First-principles data

crystal & symmetry & system & theory & remark & result \\
\hline
amorphous Si3N4 with 4.3 NH2 and 4.3 NH per nm² & - & reaction C5H7O2* + H2O → Hacac + OH* at a full inhibitor layer of acetylacetone (enol) (bound by Hacac + NH2* → C5H7O2* + NH3; 3.4 per nm²), 1.16 nm² cell & optB88-vdW//r²SCAN+rVV10 & r2SCAN+rVV10 missed its lab check on layers' densities and losses; its edge-sharing tetrahedra may be unusually reactive; one patch of a glass that a learned potential made; the slab has a lower form & E(adsorbed products) − E(separated reactants) -0.82 eV; ΔE_r for non-interacting reactants going to non-interacting products -0.03 eV; byproduct desorption energy, E_des 0.79 eV \\
amorphous InGaZnO₄ with 6.9 OH groups/nm² & - & O atom (bonded to H and C, and to Ga of the surface; donating an H bond to O) of intact adsorbed iPrOH, surface concentration Γ = 0.86 nm⁻² & r²SCAN on r²SCAN+rVV10 geometries & one small patch, and a learned potential made the glass; the surface is metastable, as it has a lower form & Bader atomic charge q(O) in the electronic ground state -1.24 e; Bader charge of O with the core hole (hole charge included) -0.96 e; extra electrons in the adsorbate's Bader volumes with the core hole relative to the ground state (overestimate of charge transfer) 0.18 \\
solid Ru(C11H17)(C7H5F6) (C11H17 has SMILES CCc1c(C)c(C)[c-](C)c1C, C7H5F6 has SMILES C=C(C=C([CH2-])C(F)(F)F)C(F)(F)F) & - & molecular crystal, space group P21, 2 formula units per primitive cell & r²SCAN-D4//rev-vdW-DF2 & the same calculation in rev-vdW-DF2 missed its lab check on differences between like compounds & magnitude of the static lattice energy (vibrations neglected) 99.7 kJ/mol; sublimation enthalpy at 298 K, estimated as the static lattice energy magnitude minus 2RT 94.7 kJ/mol; dispersion component (D4) of the static energy of sublimation 68.4 kJ/mol \\
am-In₂O₃ & - & O atom (bonded to 3 In; 3.18 Å from the defect) at interstitial H (charge -1; as H on metal; nearest metals In at 1.7 Å, In at 2.0 Å, In at 3.0 Å, In at 3.1 Å and In at 3.1 Å) & DFT (r2SCAN) & not checked against measurements; a learned potential made the glass; usually not the lowest form at this charge; includes a lasting rearrangement of the glass; without the cell's charged background, about 0.2 eV higher per unit of positive charge; with the core hole its sign may differ & initial-state O 1s core-level shift (CLS) from the mean O binding energy in the defect-free film -0.80 eV; initial-state O 1s core-level shift (CLS) from the same atom's binding energy in the pristine structure -0.13 eV \\
elementary step CH₃C(O)₂CHC(CH₂)O* + O* → CH₃C(O)₂CHC(CH)O* + OH* on Mo(110) & - & - & optB88-vdW//rev-vdW-DF2 & not checked against measurements & surface reaction energy ΔE, each adsorbate in its own cell 0.94 eV \\
[ZrCl₆]²⁻(aq) & - & octahedral, spin multiplicity 1 & B3LYP-D4/C-PCM with no outer waters & - & interatomic distance between bonded zirconium and chlorine atoms 2.502 Å \\
V_N near the interface of SiO₂ and Si₃N₄, with SiO₂ on top & - & 6.2 Å deep in the a-Si₃N₄ layer measured from interface 2, bonded to 3 Si & hybrid DFT (HSE06) & one site in one model; this method missed its lab check & a_iso (29Si, atom with the most spin, q = +2) -791.2 MHz \\
amorphous Al₂O₃ with 7.2 OH/nm² & - & reaction Mo(C6H6)2 → Mo(C6H6)* + C6H6 at a full inhibitor layer of acetylacetone (enol) (bound by Hacac + OH* → C5H7O2* + H2O; 3.6 per nm²), less one molecule per cell,, cell footprint 1.11 nm² & HSE06-D3(BJ)//r²SCAN+rVV10 & not checked against measurements; a lower path may exist; from a constrained structure, not a true saddle; one patch of a glass that a learned potential made; the constraint may raise the top; the slab has a lower form; the true top may be higher & E_TS − E_IS, with the adsorbed state as initial state (IS) 2.67 eV \\
CaIr2Ge2 & I4/mmm & r2SCAN structure & DFT-PBEsol & - & Fermi velocity averaged over the Fermi surface 6.89 ×10⁵ m/s \\
amorphous indium gallium zinc oxide with an atomic ratio of In:Ga:Zn = 3:2:1 & - & Zn atom (bonded to 4 O; 3.92 Å from the defect) at an O vacancy (charge +2; the missing O was bonded to 4 In; nearest metals In at 2.4 Å, In at 2.6 Å, In at 2.6 Å, In at 2.7 Å and Ga at 3.8 Å) & LAK on r²SCAN geometries & such values missed their lab check; a learned potential made the glass & C_Q(⁶⁷Zn) 17.5 MHz \\
MgO & #225 & lattice Mg atom given an initial recoil energy, primary knock-on atom with 6 bonds to O, given 97.2 eV of kinetic energy along [-0.1 0.11 -1], 8° from head-on with a bonded neighbor, aimed 0.3 Å wide of the O atom 2.1 Å ahead, one 184-atom simulation at 0 K & PBEsol on r²SCAN geometries & not checked against measurements & maximum potential energy along the trajectory relative to the perfect crystal 64.11 eV \\
unsupported (111) nanosheet comprising 5 cationic layers of orthorhombic Pca21-ZrO₂ & - & polar axis: c, cell: 1x2 (92 Å²), adsorbates: OH⁻ (positive face) and H⁺ (negative face), pairs per cell: 1 & r²SCAN+rVV10 & not checked against measurements & layer-resolved ECoN, cation layer 1 from the positive (P+) polar surface 5.8; layer-resolved ECoN, cation layer 2 from the positive (P+) polar surface 6.7; layer-resolved ECoN, cation layer 3 from the positive (P+) polar surface 6.7; layer-resolved ECoN, cation layer 4 from the positive (P+) polar surface 6.7; layer-resolved ECoN, cation layer 5 from the positive (P+) polar surface 5.8 \\